Simulation summary

r2SCAN with semicore states predicts that an In atom (bonded to 6 O at 2.12 to 2.45 Å) in InGaZnO$_4$ in a low-density amorphous state at 4.75 g/cm³ (pristine, quenched model 8) (remark: such values missed their lab check, which had only other elements; a learned potential made the glass) has a quadrupole coupling C_Q of ¹¹⁵In of -109 MHz.
PBEsol ΔSCF on r2SCAN+rVV10 geometries gives a C atom (in C5H5Hf; bonded to H, 2 C and Hf; one of 5 alike) of the adsorbed product of the step O-H* + (O)2Hf(C5H5)(NMe2)* → (O)3Hf(C5H5)* + HNMe2 (earlier: HfCp(NMe2)3 binds at O-H and loses NMe2 as HNMe2, then the grafted group loses NMe2 as HNMe2 to another O-H) on amorphous SiO$_2$ with a surface OH density of 4.1 nm⁻² (adsorbate coverage of 0.69 per nm²) (remark: its lab check passed, but had no case like this; one small patch, and a learned potential made the glass; the surface is metastable, as it has a lower form; the product may have lower forms) a core-level C 1s binding energy (from the vacuum level of the adsorbate-free surface, calibrated to one measured line) of 290.63 eV.
r2SCAN predicts that a molecule of N$_2$ occupying an interstice in an amorphous oxide of In and Zn in the atomic ratio 1:5 (charge 0, as an N2 molecule, with N bonded to Zn at 2.26 Å, and N bonded to Zn at 2.44 Å) (remark: a learned potential made the glass) has a N-N bond length of 1.096 Å, a highest harmonic wavenumber of the defect's atoms, with the host held of 2351 cm-1 and a mean Bader charge of that N of -0.07 e.
optB88-vdW//rev-vdW-DF2 predicts that the reaction SiCl3CH3* → SiCl2CH3* + Cl* on Si-terminated C54-TiSi2(111) (remark: not checked against measurements) has a reaction energy (each species adsorbed separately) of -0.35 eV.
transition-state theory on HSE06-D3(BJ)//r2SCAN+rVV10 gives the reaction GeH3C4H9(g) → GeH2C4H9* + H* (dissociative adsorption) at two bonded surface atoms (bare Ge and bare Ge) on hydrogen-passivated germanium (110) surface outside the reaction site (1.36 nm² supercell) (remark: r2SCAN+rVV10 missed its lab check on barriers) a log10 of the rate constant of crossing the barrier in s⁻¹ (from the adsorbed state, 300 °C) of 6.5, a log10 of the rate constant of crossing the barrier in s⁻¹ (from the adsorbed state, 400 °C) of 7.5 and a log10 of the rate constant of crossing the barrier in s⁻¹ (from the adsorbed state, 500 °C) of 8.1.
HSE06 on r2SCAN+rVV10 geometries predicts that a substrate-free HfO$_2$ film 3 cation layers thick, cut parallel to the (100) plane of the monoclinic P21/c crystal (uncovered surfaces) (remark: this method missed its lab check; it may have no barrier to the lower form; only metastable; the k-mesh can miss a band edge) has an ionisation energy (from the bulk band edge, face with the higher vacuum level) of 8.84 eV and an ionisation energy (from the bulk band edge, face with the lower vacuum level) of 7.64 eV.
r2SCAN on r2SCAN+rVV10 geometries gives a free-standing (110) film of 3 cation layers cut from cubic (Fm-3m) ZrO2 (bare, held to its symmetry) (remark: not checked against measurements) an energy of the crystal that it was cut from relative to the bulk monoclinic (P21/c) phase of 167.6 meV per cation.
r2SCAN+rVV10 gives HBr-adsorbed MgO(100) (surface density 8.5 HBr nm⁻², no preadsorbed species) (1.41 nm² supercell) (remark: a rebuilt layer, which a real surface needn't reach) a highest occupied level of the slab's upper half (relative to vacuum) of -7.82 eV and a lowest unoccupied level of the slab's upper half (relative to vacuum) of -2.74 eV.
HSE06 on r2SCAN geometries gives Li_i at the mixed-type threading dislocation (b = a+c) in hexagonal gallium nitride (#186) (1/3⟨11-23⟩ dislocation on (1$\bar{1}$00), line parallel to [0001], energetically preferred core among those found, defect–defect distance along the line 10.4 Å) (remark: the same calculation in r2SCAN missed its lab check in Si; may not be converged with the cell's size; the clean core glided as it trapped holes) a binding energy to the dislocation (positive if they attract, Fermi level 1 eV above the valence band) of 1.68 eV and a binding energy to the dislocation (positive if they attract, Fermi level 2.79 eV above the valence band) of 3.04 eV.
HSE06 ΔSCF on r2SCAN geometries predicts that an In atom (neighbours O at 2.11, 2.11, 2.13, 2.13 and 2.28 Å; nearest metal Zn at 3.02 Å) in amorphous In-Ga-Zn-O (In:Ga:Zn = 3:1:2) (pristine, quenched model 4) (remark: not checked against measurements; a learned potential made the glass) has a core-level In 3d binding-energy shift (relative to its element's mean in the defect-free film) of 0.31 eV.
rev-vdW-DF2 predicts that a bilayer of α-In2Se3-type Ga2S3 (fourfold side down) on α-In2Se3-type Ga2S3 (fourfold side up) sliding from AcBbA BaAcB to AcBbA CbBaC stacking (registry given bottom first, anions in caps) (remark: not checked against measurements; sensitive to the choice of valence shells; a change to the β form may be easier than sliding) has a sliding barrier (out of AcBbA CbBaC stacking) of 15.34 meV per unit cell, a sliding barrier per area (out of AcBbA CbBaC stacking) of 1.354 meV/Å² and a sliding barrier (out of AcBbA BaAcB stacking) of 12.81 meV per unit cell.
detailed balance with unit sticking on r2SCAN+rVV10//rev-vdW-DF2 predicts that c-C(CH$_2$CH$_3$)CH$_2$CH$_2$CH$_2$CH/Ru(10$\bar{1}$1) (remark: the same calculation in rev-vdW-DF2 missed its lab check on binding energies) has a log10 of the desorption rate constant in s⁻¹ (200 °C) of -3.9, a log10 of the desorption rate constant in s⁻¹ (300 °C) of -0.1 and a log10 of the desorption rate constant in s⁻¹ (400 °C) of 2.6.
RPBE at r2SCAN's lattice gives the fluorine–carbon complex (FC–CSi) in 4H-silicon carbide (4H polytype, charge state +3, point group Cs) a mean distance from C to 3 C neighbours (for the defect's C) of 1.522 Å and a mean distance from F to 2 Si neighbours (for the defect's F) of 1.978 Å.
scalar-relativistic r2SCAN gives an isolated pair of neutral Y and W atoms (lowest electronic state found, relative to the separate atoms) (remark: not checked against measurements) an interaction energy (0.35 Å apart) of 9739.8 eV, an interaction energy (0.4 Å apart) of 6687.4 eV, an interaction energy (0.45 Å apart) of 4704.6 eV, an interaction energy (0.5 Å apart) of 3332.5 eV, an interaction energy (0.6 Å apart) of 1747.3 eV and an interaction energy (0.7 Å apart) of 993.8 eV.
HSE06 gives substitutional mercury on the aluminum site (HgAl) in aluminum nitride (total spin moment of 1 μB in the 0 charge state and 0 μB in the -1 charge state) (remark: from an extrapolated curve; such barriers missed their lab check, and real ones can be far lower) a classical capture barrier from the configuration-coordinate curves (hole capture at charge -1) of 0.23 eV.
transition-state theory on rev-vdW-DF2//r2SCAN+rVV10 gives Ge2H6 adsorbed on a-Si$_3$N$_4$ with 4.3 NH$_2$/nm² and 4.3 NH/nm² (surface cell area 1.16 nm²) (remark: not checked against measurements; one patch of a glass that a learned potential made; the slab has a lower form) a log10 of the rate constant of molecular desorption in s⁻¹ (150 °C) of 12.4.